Simulation summary

| Formula | Case | Method | Remark | Result |
|---|---|---|---|---|
| fluorinated α-Al2O3(1-102), with 8.2 terminal F and 8.2 bridging F per nm² | surface F atom (bonded to 2 Al; 1.4 Å below the adsorbate-free surface's top heavy atom) beside reacted HfCl4 (split into Cl3Hf (on F) and Cl (on Al)), coverage 0.82 per nm² | HSE06 ΔSCF on r2SCAN+rVV10 geometries | its lab check passed, but had no case like this; the surface is metastable, as it has a lower form; other products may be lower | core-level F 1s binding energy (from the vacuum level of the adsorbate-free surface, calibrated to one measured line) 695.29 eV |
| bare monoclinic HfO2(-111) | F atom (in CF; bonded to C) of reacted CF2 (split into CF (on Hf and O) and F (on Hf)), coverage 0.76 per nm² | PBEsol ΔSCF on r2SCAN+rVV10 geometries | its lab check passed, but had no case like this; other products may be lower | core-level F 1s binding energy (from the vacuum level of the adsorbate-free surface, calibrated to one measured line) 692.21 eV |
| clean cubic TaN(100) in a distorted geometry | F atom (bonded to Ta of the surface) of reacted CF3 (split into CF2 (on Ta) and F (on Ta)), adsorbed at a surface density of 0.65 × 10¹⁴ per cm² | RPBE ΔSCF on r2SCAN+rVV10 geometries | its lab check passed, but had no case like this; the thin slab distorts; the surface is metastable, as it has a lower form; the slab is probably too thin, so it may be 0.4 eV off; other products may be lower | core-level F 1s binding energy (from the Fermi level, calibrated to one measured line) 684.22 eV |
| clean (-111) face of ZrO2 in the monoclinic phase | F atom (bonded to Si, and to Zr of the surface; F-Si 1.80 Å, F-surface Zr 2.22 Å) of intact adsorbed SiF4, adsorbed at a surface density of 0.75 × 10¹⁴ per cm² | PBEsol ΔSCF on r2SCAN+rVV10 geometries | its lab check passed, but had no case like this; at best metastable, as a reacted form is lower | core-level F 1s binding energy (from the vacuum level of the adsorbate-free surface, calibrated to one measured line) 690.54 eV |
| hydroxylated hexagonal La2O3(0001) (10.0 OH/nm²) | F atom (bonded to Mo, and to 2 La of the surface) of intact adsorbed MoF6, adsorbed at a surface density of 0.83 × 10¹⁴ per cm² | r2SCAN ΔSCF on r2SCAN+rVV10 geometries | its lab check passed, but had no case like this; one of several forms of this termination; the surface is metastable, as it has a lower form; a bond of the surface opens; a little less sure, as it converged slowly | core-level F 1s binding energy (from the vacuum level of the adsorbate-free surface, calibrated to one measured line) 688.19 eV |
| bare GaN(10-10) surface | F atom (bonded to Ga of the surface; F-surface Ga 1.78 Å) of reacted SF6 (split into F3S (on N), F (on N) and 2 × F (on Ga)), adsorbed at a surface density of 1.01 × 10¹⁴ per cm² | r2SCAN ΔSCF on r2SCAN+rVV10 geometries | its lab check passed, but had no case like this; other products may be lower | core-level F 1s binding energy (from the vacuum level of the adsorbate-free surface, calibrated to one measured line) 688.63 eV |
| 0.25 ML O(hcp)/Ru(0001)-(2×2) | F atom (bonded to Ti; one of 2 alike) of intact adsorbed TiF4, adsorbed at a surface density of 0.99 × 10¹⁴ per cm² | r2SCAN ΔSCF on r2SCAN+rVV10 geometries | its lab check passed, but had no case like this; a bond of the surface opens | core-level F 1s binding energy (from the Fermi level, calibrated to one measured line) 683.55 eV |
| anatase TiO2(001) hydroxylated to 4.7 terminal OH groups/nm² | F atom (bonded to Mo; F-Mo 1.83 Å; one of 2 alike) of intact adsorbed MoF6, adsorbed at a surface density of 0.78 × 10¹⁴ per cm² | HSE06 ΔSCF on r2SCAN+rVV10 geometries | its lab check passed, but had no case like this; the real surface's full reconstruction is left out; at best metastable, as a reacted form is lower | core-level F 1s binding energy (from the vacuum level of the adsorbate-free surface, calibrated to one measured line) 691.18 eV |